PBEsol on r2SCAN geometries run on Ni3 Si1 (space group Pm3̄m, No. 221), added V atom, kick-out configuration on an Ni site finished: V magnetic moment = 0 Bohr magnetons